DFT results

## CmCl3 in No. 176, (0001)-oriented surface, 8.2 Å film
r2SCAN meta-GGA results
surface energy: 0.37 J m⁻²

## AuMoV2 in No. 123, (110)-oriented surface, 11.0 Å film
DFT (PBEsol) results
work function Φ: 4.74 eV

## CsLiMgS2 in No. 119, (100)-oriented surface, 6.2 Å film
HSE06 hybrid DFT results
calculated min. direct gap: 2.556 eV

## CuGe2Ni5 in No. 55, neutral Vac(Cu) defect, 32-atom cell, from the pure elements
DFT (PBEsol) results
defect formation energy: 0.89 eV

## mitrofanovite Pt3Te4, Al(Pt) defect (next to 3 Pt and 3 Te), 1 in 12
PET-OMAD-S (machine-learned potential) results
ΔE_sub: -0.05 eV

## O7RuY3 in No. 20, Lu(Y) defect (6-fold site), 1 in 12
r2SCAN+D3(BJ)-ATM results
remark: not the ground state; doubtful: it includes the strain energy of another functional's geometry
ΔE_sub: 0.34 eV

## Mg2Pb3Se3TeS in Imm2
HSE06 hybrid DFT results
photon energy at which the absorption coefficient reaches 10 μm⁻¹: 2.101 eV
reflectance (589 nm): 41.09 %
refractive index at a wavelength of 589 nm: 4.519
k (589 nm): 0.474
refractive index at a wavelength of 193 nm: 1.400
k (193 nm): 1.716

## InSnTe, sheet
HSE06 hybrid DFT results
calculated largest gap near EF: 0.817 eV
calculated energy gap between occupied and unoccupied states: 0.817 eV

## CSi4 in No. 5, N(C) defect, 1 in 8
DFT (PBEsol) results
calculated largest gap near EF: 0.355 eV
calculated energy gap between occupied and unoccupied states: 0.000 eV
measured: Si0.8C0.2 (alloy, amorphous): band gap 2.0 eV (film, plasma-deposited from SiH4 and C2H4)

## AgCaLaSe3 in No. 11, neutral Vac(Se) defect (next to 1 Ag), 24-atom cell, from the pure elements
MACE-MPA-0 (machine-learned potential) results
defect formation energy: 3.35 eV

## ordered Hg0.5Zn0.5Te in No. 31, (100)-oriented surface, 8.9 Å film
HISS+SOC results
calculated VBM–CBM gap: 1.94 eV

## Ag4PdSr in No. 216, neutral Ag(Pd) defect, 24-atom cell, from the pure elements
r2SCAN meta-GGA results
defect formation energy: 0.05 eV

## Ag7Pt3 in No. 25, (110)-oriented surface, 4.6 Å film
HSE06 hybrid DFT results
remark: doubtful: it includes the strain energy of another functional's geometry
surface energy: 1.01 J m⁻²

## C3Mo4Si in No. 25
r2SCAN meta-GGA results
N(E) within ~0.4 eV of EF: 0.348 states/eV per atom

## NiScSn in No. 216
DFT (PBEsol) results
compression modulus: 105 GPa

## B2Fe4MnP in No. 69, Te(P) defect, 1 in 4
DFT (PBEsol) results
ΔE_sub: 3.49 eV